First-principles data

Calculations on Mo4C2SiGe in P-6m2 with DFT (PBEsol) yield a formation energy from the elements of -0.2 eV per atom.